Computed values

r2SCAN meta-GGA run on SrAg3F12 (strontium silver fluoride) (No. 167) finished: Ag 4d partial density of states at the Fermi level per eV per Ag atom = 0.57, Sr 4d partial density of states at the Fermi level per eV per Sr atom = 0.008, F 2p partial density of states at the Fermi level per eV per F atom = 0.61
r2SCAN+U run on CsO8P2U (No. 12) finished: C11 = 34.1 GPa, C12 = 21.8 GPa, C13 = 7.6 GPa, C22 = 97.5 GPa, C23 = 15.1 GPa, C33 = 32.5 GPa